Within PBE, MnCoNi2 (Pmmm, No. 47) (-4.5% uniaxial strain along [001], other dimensions held) is found to have a net magnetization of 0.00 μ_B/atom.
TiSi2 (Fm-3m) was studied in PBE (remark: doubtful), where its net magnetization equals 0.01 μ_B/atom.